Computed values

formula & space group & case & functional & a [Å] & c lattice constant [Å] & ⟨d⟩ from the doped site to its 6 NNs [Å] & lattice volume change on a per-atom basis [%] \\
\hline
Zr8C5N3 & R-3m & O substituting for N, 1 in 6 & r2SCAN & 6.599 & 16.17 & 2.382 & 0.020 \\